First-principles data

Formula  Symmetry  Case  Functional  Remark  Result
ordered Ga$_{0.4}$Al$_{0.6}$As  Imm2  -  DFT-HSE06  -  theoretical band-gap energy 2.08 eV
Rb$_{5}$H$_{4}$Cl  Immm  -  r2SCAN+D4  doubtful  hole eff. mass (directional harmonic avg.) 1.720 m0
Ti8In  I4/mmm  -  DFT-r2SCAN  -  cell parameter a 8.941 Å; c 3.988 Å; mass density 5.186 g/cm3; average nearest-neighbour interatomic distance 2.842 Å
ordered Cd$_{0.6}$Hg$_{0.4}$S  R3m  -3% strain along the [0001] axis, no transverse cell relaxation  DFT-HSE06  -  theoretical E$_{g}$^dir 1.179 eV; ΔE vs. the undeformed cell 6.959 meV atom⁻¹; uniaxial stress (tension positive) -2.901 GPa
Ca$_{2}$LaLu  P4mm  -  r2SCAN+D3(BJ)  -  theoretical band-gap energy 0.00 eV
CaMg2Ga2N4  Cm  -  DFT-PBEsol  -  theoretical band-gap energy 1.66 eV
LuTi$_{2}$Ga$_{4}$  I4/mmm  +2.4% strain applied along the [001] axis  PET-OMAD-S (machine-learned potential)  -  minimum optical phonon frequency ω$_{min}$ at the Γ point (imaginary modes negative) 52.44 cm⁻¹
ScRhFeCd  F-43m  -  r2SCAN+rVV10  -  formation energy from the elements -0.16 eV atom⁻¹
Ca$_{2}$LaSc  P4mm  -  rMS-RPBEl  -  atomic volume 38.1 Å³/atom
Sn2CN4  Aea2  +1.2% uniaxial strain along [001]  DFT-PBEsol  without LO-TO splitting  maximum zone-center phonon frequency (no LO-TO splitting) 2157 cm⁻¹
CaMgS$_{2}$  P4/mmm  -  DFT-PBEsol  -  minimum optical phonon frequency ω$_{min}$ at the Γ point (imaginary modes negative) 113.9 cm⁻¹; average ε$_{∞}$ 5.565; n$_{∞}$ (orientational average) 2.359; extraordinary minus ordinary refractive index -0.007
LaTlSe2  R-3m  -  DFT-PBEsol  -  atomic volume 30.8 Å³/atom
PdNiGaAl  P4mm  -  DFT-PBEsol  -  electronic density of states near the Fermi level (within about 0.2 eV) 0.368 states/eV per atom; average v$_{F}$ 7.625 10⁵ m/s; Voigt–Reuss–Hill shear modulus 52.60 GPa; Hill-averaged Young's modulus 143.2 GPa; c$_{11}$ 206.8 GPa; c$_{12}$ 150.2 GPa
In1 O1 Sc2 Zr1  P4/mmm  -  DFT-HSE06  -  electronic density of states near the Fermi level (within about 0.4 eV) 0.556 states/eV per atom
Mg2HgZnTe4  R3m  -  DFT-PBEsol  -  c$_{13}$ 27.22 GPa; c$_{33}$ 67.48 GPa; c$_{44}$ 11.54 GPa; polycrystalline Poisson's ratio ν (Hill average) 0.345; aggregate compressional wave velocity V$_{P}$ 3.323 km/s; v$_{t}$ (polycrystal) 1.616 km/s
Rb$_{2}$SrSnS$_{4}$  I$\bar{4}$2m  constrained to the K$_{2}$SrSnS$_{4}$ lattice  GW (G₀W₀@LDA)  -  theoretical E$_{g}$^dir 3.810 eV
O4 Pt1 Sr1 Zn1  P2/m  -  OFR2  doubtful  hole eff. mass (directional harmonic avg.) 1.089 m0
PdSnS$_{4}$  C2/m  -  RPA@r2SCAN  -  formation energy from the elements -0.46 eV atom⁻¹
In6NP4As  P3m1  at 2 GPa  DFT-PBEsol  -  atomic volume 23.4 Å³/atom
Ca$_{3}$Al$_{2}$Se$_{6}$  R3  -  DFT (LDA)  -  atomic volume 26.3 Å³/atom
ScRu2GeP  I4mm  on the lattice of LaRu2GeP  DFT-HSE06  -  electronic density of states near the Fermi level (within about 0.2 eV) 0.296 states/eV per atom
L12 TaCo3  Pm-3m  -  RPA@r2SCAN  -  formation energy from the elements -0.13 eV atom⁻¹
PtIrAl$_{2}$  I$\bar{4}$m2  -  r2SCAN+rVV10  -  formation energy from the elements -0.78 eV atom⁻¹
K2BaMo2O8  R-3m  +1% uniaxial strain along [1-100]  DFT-HSE06  -  theoretical band-gap energy 5.98 eV